Calculated properties

| Compound | System | Method | Remark | Result |
|---|---|---|---|---|
| Ir(111) slab with a p(2×2) array of O adatoms in threefold fcc positions (¼ monolayer) | Cl atom (bonded to 2 Ir of the surface) of reacted SiMeCl3 (split into CH3Cl2Si (on Ir and O) and Cl (on Ir)), areal coverage of 0.98 per square nanometer | r2SCAN ΔSCF on r2SCAN+rVV10 geometries | not checked against measurements; other products may be lower | core-level Cl 2p3/2 binding-energy shift (relative to Cl bonded to Si in gaseous SiMeCl3, after adding the adsorbate-free surface's work function) -2.49 eV; initial-state part of the Cl 2p3/2 shift (relative to Cl bonded to Si in gaseous SiMeCl3, after adding the adsorbate-free surface's work function) 1.12 eV; final-state (screening) part of the Cl 2p3/2 shift (relative to Cl bonded to Si in gaseous SiMeCl3, after adding the adsorbate-free surface's work function) -3.61 eV |
| Ge(100)-(2×1), with one OH and one H on each dimer, and every OH on the same side of the row | Cl atom (in ClMoO2; bonded to Mo) of the adsorbed product of the step O-H* + MoO2Cl2 → O-MoO2Cl* + HCl, coverage 0.78 per nm² | HSE06 ΔSCF on r2SCAN+rVV10 geometries | not checked against measurements; the product may have lower forms; less sure, as electrons probably drifted into a level that the hole pulls down | E$_B$(Cl 2p3/2) − E$_B$(Cl 2p3/2, Cl bonded to Mo in MoO$_2$Cl$_2$ gas) -2.71 eV |